DFT results

- tetragonal Cu2InGaSe4 [#121]: PBE (remark: doubtful: it includes the strain energy of another functional's geometry) ΔH_mix relative to CuInSe2 (P-4m2) and CuGaSe2 (P-4m2) -1.293 meV per atom